Calculated properties

scalar-relativistic r2SCAN gives an isolated pair of neutral Rb and Au atoms (lowest electronic state found) an energy of the highest occupied orbital at an internuclear distance of 2.4 Å of -4.30 eV. scalar-relativistic r2SCAN predicts that an isolated Nb⁰–Ag⁰ atom pair (minimum-energy electronic state among those found) has an energy of the highest occupied orbital at an internuclear distance of 1.3 Å of -3.84 eV, an energy of the highest occupied orbital at an internuclear distance of 1.4 Å of -4.08 eV, an energy of the highest occupied orbital at an internuclear distance of 1.5 Å of -3.99 eV, an energy of the highest occupied orbital at an internuclear distance of 1.6 Å of -3.99 eV, an energy of the highest occupied orbital at an internuclear distance of 1.8 Å of -3.94 eV and an energy of the highest occupied orbital at an internuclear distance of 2 Å of -3.88 eV. scalar-relativistic r2SCAN gives an isolated pair of neutral Al and In atoms (lowest electronic state found) an energy of the highest occupied orbital at an internuclear distance of 1.1 Å of -5.38 eV, an energy of the highest occupied orbital at an internuclear distance of 1.2 Å of -5.45 eV, an energy of the highest occupied orbital at an internuclear distance of 1.3 Å of -5.50 eV, an energy of the highest occupied orbital at an internuclear distance of 1.4 Å of -5.54 eV, an energy of the highest occupied orbital at an internuclear distance of 1.5 Å of -5.59 eV and an energy of the highest occupied orbital at an internuclear distance of 1.6 Å of -5.47 eV. scalar-relativistic r2SCAN predicts that an isolated Ne⁰–Bi⁰ atom pair (minimum-energy electronic state among those found) has an energy of the highest occupied orbital at an internuclear distance of 0.6 Å of -4.36 eV, an energy of the highest occupied orbital at an internuclear distance of 0.7 Å of -4.15 eV, an energy of the highest occupied orbital at an internuclear distance of 0.8 Å of -4.37 eV, an energy of the highest occupied orbital at an internuclear distance of 0.9 Å of -5.18 eV, an energy of the highest occupied orbital at an internuclear distance of 1 Å of -4.47 eV and an energy of the highest occupied orbital at an internuclear distance of 1.1 Å of -4.04 eV. scalar-relativistic r2SCAN predicts that an isolated Mn⁰–Mo⁰ atom pair (minimum-energy electronic state among those found) has an energy of the highest occupied orbital at an internuclear distance of 0.25 Å of -4.48 eV, an energy of the highest occupied orbital at an internuclear distance of 0.3 Å of -5.79 eV, an energy of the highest occupied orbital at an internuclear distance of 0.35 Å of -6.40 eV, an energy of the highest occupied orbital at an internuclear distance of 0.4 Å of -5.73 eV, an energy of the highest occupied orbital at an internuclear distance of 0.45 Å of -4.49 eV and an energy of the highest occupied orbital at an internuclear distance of 0.5 Å of -2.76 eV. scalar-relativistic r2SCAN predicts that the isolated neutral Zn–Zn diatomic system (minimum-energy electronic state among those found) has an energy of the highest occupied orbital at an internuclear distance of 1.2 Å of -4.38 eV, an energy of the highest occupied orbital at an internuclear distance of 1.3 Å of -4.14 eV, an energy of the highest occupied orbital at an internuclear distance of 1.4 Å of -3.96 eV, an energy of the highest occupied orbital at an internuclear distance of 1.5 Å of -4.28 eV, an energy of the highest occupied orbital at an internuclear distance of 1.6 Å of -4.35 eV and an energy of the highest occupied orbital at an internuclear distance of 1.8 Å of -4.49 eV. scalar-relativistic r2SCAN predicts that an isolated Ca⁰–Zn⁰ atom pair (minimum-energy electronic state among those found) has an energy of the highest occupied orbital at an internuclear distance of 3 Å of -3.52 eV and an energy of the highest occupied orbital at an internuclear distance of 3.25 Å of -3.61 eV. scalar-relativistic r2SCAN gives an isolated Rb⁰–Tc⁰ atom pair (minimum-energy electronic state among those found) an energy of the highest occupied orbital at an internuclear distance of 1.4 Å of -3.97 eV, an energy of the highest occupied orbital at an internuclear distance of 1.5 Å of -3.76 eV, an energy of the highest occupied orbital at an internuclear distance of 1.6 Å of -4.01 eV, an energy of the highest occupied orbital at an internuclear distance of 1.8 Å of -3.68 eV, an energy of the highest occupied orbital at an internuclear distance of 2 Å of -3.15 eV and an energy of the highest occupied orbital at an internuclear distance of 2.2 Å of -3.22 eV. scalar-relativistic r2SCAN predicts that an isolated pair of neutral K and Fe atoms (lowest electronic state found) has an energy of the highest occupied orbital at an internuclear distance of 1.8 Å of -3.63 eV, an energy of the highest occupied orbital at an internuclear distance of 2 Å of -3.49 eV, an energy of the highest occupied orbital at an internuclear distance of 2.2 Å of -3.07 eV and an energy of the highest occupied orbital at an internuclear distance of 2.4 Å of -2.68 eV. scalar-relativistic r2SCAN gives an isolated He⁰–B⁰ atom pair (minimum-energy electronic state among those found) an energy of the highest occupied orbital at an internuclear distance of 0.6 Å of -5.80 eV, an energy of the highest occupied orbital at an internuclear distance of 0.7 Å of -5.63 eV, an energy of the highest occupied orbital at an internuclear distance of 0.8 Å of -5.49 eV, an energy of the highest occupied orbital at an internuclear distance of 0.9 Å of -5.36 eV, an energy of the highest occupied orbital at an internuclear distance of 1 Å of -5.13 eV and an energy of the highest occupied orbital at an internuclear distance of 1.1 Å of -4.92 eV. scalar-relativistic r2SCAN gives an isolated pair of neutral Li and Ca atoms (lowest electronic state found) an energy of the highest occupied orbital at an internuclear distance of 2.2 Å of -2.88 eV, an energy of the highest occupied orbital at an internuclear distance of 2.4 Å of -2.62 eV, an energy of the highest occupied orbital at an internuclear distance of 2.6 Å of -2.78 eV, an energy of the highest occupied orbital at an internuclear distance of 2.8 Å of -2.82 eV and an energy of the highest occupied orbital at an internuclear distance of 3 Å of -2.87 eV. scalar-relativistic r2SCAN gives an isolated P⁰–Rb⁰ atom pair (minimum-energy electronic state among those found) an energy of the highest occupied orbital at an internuclear distance of 1.8 Å of -3.97 eV, an energy of the highest occupied orbital at an internuclear distance of 2 Å of -3.84 eV, an energy of the highest occupied orbital at an internuclear distance of 2.2 Å of -3.51 eV, an energy of the highest occupied orbital at an internuclear distance of 2.4 Å of -3.22 eV and an energy of the highest occupied orbital at an internuclear distance of 2.6 Å of -2.99 eV. scalar-relativistic r2SCAN gives an isolated Be⁰–Ir⁰ atom pair (minimum-energy electronic state among those found) an energy of the highest occupied orbital at an internuclear distance of 0.15 Å of -3.07 eV, an energy of the highest occupied orbital at an internuclear distance of 0.2 Å of -3.11 eV, an energy of the highest occupied orbital at an internuclear distance of 0.25 Å of -3.13 eV, an energy of the highest occupied orbital at an internuclear distance of 0.3 Å of -3.18 eV, an energy of the highest occupied orbital at an internuclear distance of 0.35 Å of -3.27 eV and an energy of the highest occupied orbital at an internuclear distance of 0.4 Å of -3.39 eV. scalar-relativistic r2SCAN predicts that the isolated neutral Ba–Ba diatomic system (minimum-energy electronic state among those found) has an energy of the highest occupied orbital at an internuclear distance of 1.4 Å of -3.30 eV, an energy of the highest occupied orbital at an internuclear distance of 1.5 Å of -3.32 eV, an energy of the highest occupied orbital at an internuclear distance of 1.6 Å of -3.30 eV, an energy of the highest occupied orbital at an internuclear distance of 1.8 Å of -2.68 eV, an energy of the highest occupied orbital at an internuclear distance of 2 Å of -2.66 eV and an energy of the highest occupied orbital at an internuclear distance of 2.2 Å of -2.61 eV. scalar-relativistic r2SCAN gives an isolated S⁰–Fe⁰ atom pair (minimum-energy electronic state among those found) an energy of the highest occupied orbital at an internuclear distance of 0.2 Å of -6.16 eV, an energy of the highest occupied orbital at an internuclear distance of 0.25 Å of -4.52 eV, an energy of the highest occupied orbital at an internuclear distance of 0.3 Å of -4.02 eV, an energy of the highest occupied orbital at an internuclear distance of 0.35 Å of -2.88 eV, an energy of the highest occupied orbital at an internuclear distance of 0.4 Å of -4.76 eV and an energy of the highest occupied orbital at an internuclear distance of 0.45 Å of -3.54 eV. scalar-relativistic r2SCAN predicts that an isolated Cs⁰–Lu⁰ atom pair (minimum-energy electronic state among those found) has an energy of the highest occupied orbital at an internuclear distance of 0.4 Å of -4.74 eV, an energy of the highest occupied orbital at an internuclear distance of 0.45 Å of -4.41 eV, an energy of the highest occupied orbital at an internuclear distance of 0.5 Å of -2.00 eV, an energy of the highest occupied orbital at an internuclear distance of 0.6 Å of -2.03 eV, an energy of the highest occupied orbital at an internuclear distance of 0.7 Å of -3.82 eV and an energy of the highest occupied orbital at an internuclear distance of 0.8 Å of -3.68 eV. scalar-relativistic r2SCAN gives an isolated pair of neutral Cl and Ar atoms (lowest electronic state found) an energy of the highest occupied orbital at an internuclear distance of 0.45 Å of -1.06 eV, an energy of the highest occupied orbital at an internuclear distance of 0.5 Å of -1.38 eV, an energy of the highest occupied orbital at an internuclear distance of 0.6 Å of -2.50 eV, an energy of the highest occupied orbital at an internuclear distance of 0.7 Å of -3.30 eV, an energy of the highest occupied orbital at an internuclear distance of 0.8 Å of -4.03 eV and an energy of the highest occupied orbital at an internuclear distance of 0.9 Å of -2.07 eV. scalar-relativistic r2SCAN gives an isolated Na⁰–Ge⁰ atom pair (minimum-energy electronic state among those found) an energy of the highest occupied orbital at an internuclear distance of 0.45 Å of -5.34 eV, an energy of the highest occupied orbital at an internuclear distance of 0.5 Å of -5.94 eV, an energy of the highest occupied orbital at an internuclear distance of 0.6 Å of -5.40 eV, an energy of the highest occupied orbital at an internuclear distance of 0.7 Å of -5.00 eV, an energy of the highest occupied orbital at an internuclear distance of 0.8 Å of -4.31 eV and an energy of the highest occupied orbital at an internuclear distance of 0.9 Å of -4.02 eV. scalar-relativistic r2SCAN predicts that an isolated As⁰–Bi⁰ atom pair (minimum-energy electronic state among those found) has an energy of the highest occupied orbital at an internuclear distance of 0.8 Å of -2.45 eV, an energy of the highest occupied orbital at an internuclear distance of 0.9 Å of -2.69 eV, an energy of the highest occupied orbital at an internuclear distance of 1 Å of -3.02 eV, an energy of the highest occupied orbital at an internuclear distance of 1.1 Å of -3.41 eV, an energy of the highest occupied orbital at an internuclear distance of 1.2 Å of -3.80 eV and an energy of the highest occupied orbital at an internuclear distance of 1.3 Å of -4.18 eV. scalar-relativistic r2SCAN gives an isolated Sn⁰–Lu⁰ atom pair (minimum-energy electronic state among those found) an energy of the highest occupied orbital at an internuclear distance of 0.9 Å of -4.06 eV, an energy of the highest occupied orbital at an internuclear distance of 1 Å of -4.09 eV, an energy of the highest occupied orbital at an internuclear distance of 1.1 Å of -4.31 eV, an energy of the highest occupied orbital at an internuclear distance of 1.2 Å of -4.11 eV, an energy of the highest occupied orbital at an internuclear distance of 1.3 Å of -4.53 eV and an energy of the highest occupied orbital at an internuclear distance of 1.4 Å of -4.46 eV. scalar-relativistic r2SCAN predicts that an isolated pair of neutral Mn and Kr atoms (lowest electronic state found) has an energy of the highest occupied orbital at an internuclear distance of 1.2 Å of -4.18 eV, an energy of the highest occupied orbital at an internuclear distance of 1.3 Å of -3.46 eV, an energy of the highest occupied orbital at an internuclear distance of 1.4 Å of -2.96 eV, an energy of the highest occupied orbital at an internuclear distance of 1.5 Å of -2.62 eV, an energy of the highest occupied orbital at an internuclear distance of 1.6 Å of -3.23 eV and an energy of the highest occupied orbital at an internuclear distance of 1.8 Å of -3.56 eV. scalar-relativistic r2SCAN gives an isolated pair of neutral Li and Kr atoms (lowest electronic state found) an energy of the highest occupied orbital at an internuclear distance of 2.4 Å of -2.75 eV, an energy of the highest occupied orbital at an internuclear distance of 2.6 Å of -2.83 eV, an energy of the highest occupied orbital at an internuclear distance of 2.8 Å of -2.91 eV, an energy of the highest occupied orbital at an internuclear distance of 3 Å of -2.99 eV and an energy of the highest occupied orbital at an internuclear distance of 3.25 Å of -3.08 eV. scalar-relativistic r2SCAN gives an isolated Ti⁰–Ta⁰ atom pair (minimum-energy electronic state among those found) an energy of the highest occupied orbital at an internuclear distance of 0.3 Å of -4.49 eV, an energy of the highest occupied orbital at an internuclear distance of 0.35 Å of -5.23 eV, an energy of the highest occupied orbital at an internuclear distance of 0.4 Å of -5.14 eV, an energy of the highest occupied orbital at an internuclear distance of 0.45 Å of -5.03 eV, an energy of the highest occupied orbital at an internuclear distance of 0.5 Å of -4.91 eV and an energy of the highest occupied orbital at an internuclear distance of 0.6 Å of -4.62 eV. scalar-relativistic r2SCAN gives an isolated Ar⁰–Co⁰ atom pair (minimum-energy electronic state among those found) an energy of the highest occupied orbital at an internuclear distance of 1.1 Å of -5.24 eV, an energy of the highest occupied orbital at an internuclear distance of 1.2 Å of -4.79 eV, an energy of the highest occupied orbital at an internuclear distance of 1.3 Å of -4.92 eV, an energy of the highest occupied orbital at an internuclear distance of 1.4 Å of -4.54 eV, an energy of the highest occupied orbital at an internuclear distance of 1.5 Å of -4.27 eV and an energy of the highest occupied orbital at an internuclear distance of 1.6 Å of -4.13 eV. scalar-relativistic r2SCAN gives an isolated S⁰–Zr⁰ atom pair (minimum-energy electronic state among those found) an energy of the highest occupied orbital at an internuclear distance of 0.2 Å of -3.71 eV, an energy of the highest occupied orbital at an internuclear distance of 0.25 Å of -3.69 eV, an energy of the highest occupied orbital at an internuclear distance of 0.3 Å of -3.54 eV, an energy of the highest occupied orbital at an internuclear distance of 0.35 Å of -3.40 eV, an energy of the highest occupied orbital at an internuclear distance of 0.4 Å of -2.72 eV and an energy of the highest occupied orbital at an internuclear distance of 0.45 Å of -5.37 eV. scalar-relativistic r2SCAN gives an isolated Ni⁰–Sb⁰ atom pair (minimum-energy electronic state among those found) an energy of the highest occupied orbital at an internuclear distance of 2.2 Å of -5.16 eV. scalar-relativistic r2SCAN predicts that an isolated Pd⁰–Hg⁰ atom pair (minimum-energy electronic state among those found) has an energy of the highest occupied orbital at an internuclear distance of 0.9 Å of -6.26 eV, an energy of the highest occupied orbital at an internuclear distance of 1 Å of -5.89 eV, an energy of the highest occupied orbital at an internuclear distance of 1.1 Å of -4.91 eV, an energy of the highest occupied orbital at an internuclear distance of 1.2 Å of -5.00 eV, an energy of the highest occupied orbital at an internuclear distance of 1.3 Å of -4.51 eV and an energy of the highest occupied orbital at an internuclear distance of 1.4 Å of -4.34 eV. scalar-relativistic r2SCAN gives an isolated He⁰–Mg⁰ atom pair (minimum-energy electronic state among those found) an energy of the highest occupied orbital at an internuclear distance of 0.25 Å of -4.31 eV, an energy of the highest occupied orbital at an internuclear distance of 0.3 Å of -4.30 eV, an energy of the highest occupied orbital at an internuclear distance of 0.35 Å of -4.26 eV, an energy of the highest occupied orbital at an internuclear distance of 0.4 Å of -4.14 eV, an energy of the highest occupied orbital at an internuclear distance of 0.45 Å of -3.90 eV and an energy of the highest occupied orbital at an internuclear distance of 0.5 Å of -3.99 eV. scalar-relativistic r2SCAN gives an isolated Be⁰–Hf⁰ atom pair (minimum-energy electronic state among those found) an energy of the highest occupied orbital at an internuclear distance of 0.45 Å of -5.57 eV, an energy of the highest occupied orbital at an internuclear distance of 0.5 Å of -5.38 eV, an energy of the highest occupied orbital at an internuclear distance of 0.6 Å of -5.04 eV, an energy of the highest occupied orbital at an internuclear distance of 0.7 Å of -4.89 eV, an energy of the highest occupied orbital at an internuclear distance of 0.8 Å of -4.88 eV and an energy of the highest occupied orbital at an internuclear distance of 0.9 Å of -4.92 eV. scalar-relativistic r2SCAN predicts that an isolated Sb⁰–Tl⁰ atom pair (minimum-energy electronic state among those found) has an energy of the highest occupied orbital at an internuclear distance of 1.5 Å of -6.04 eV, an energy of the highest occupied orbital at an internuclear distance of 1.6 Å of -5.87 eV, an energy of the highest occupied orbital at an internuclear distance of 1.8 Å of -5.60 eV, an energy of the highest occupied orbital at an internuclear distance of 2 Å of -5.35 eV, an energy of the highest occupied orbital at an internuclear distance of 2.2 Å of -5.04 eV and an energy of the highest occupied orbital at an internuclear distance of 2.4 Å of -4.76 eV. scalar-relativistic r2SCAN predicts that an isolated pair of neutral Na and V atoms (lowest electronic state found) has an energy of the highest occupied orbital at an internuclear distance of 0.45 Å of -4.95 eV, an energy of the highest occupied orbital at an internuclear distance of 0.5 Å of -4.80 eV, an energy of the highest occupied orbital at an internuclear distance of 0.6 Å of -4.58 eV, an energy of the highest occupied orbital at an internuclear distance of 0.7 Å of -4.56 eV, an energy of the highest occupied orbital at an internuclear distance of 0.8 Å of -4.38 eV and an energy of the highest occupied orbital at an internuclear distance of 0.9 Å of -3.71 eV. scalar-relativistic r2SCAN predicts that the isolated neutral Na–Na diatomic system (minimum-energy electronic state among those found) has an energy of the highest occupied orbital at an internuclear distance of 1.4 Å of -3.72 eV, an energy of the highest occupied orbital at an internuclear distance of 1.5 Å of -3.68 eV, an energy of the highest occupied orbital at an internuclear distance of 1.6 Å of -3.64 eV, an energy of the highest occupied orbital at an internuclear distance of 1.8 Å of -3.57 eV, an energy of the highest occupied orbital at an internuclear distance of 2 Å of -3.49 eV and an energy of the highest occupied orbital at an internuclear distance of 2.2 Å of -3.42 eV.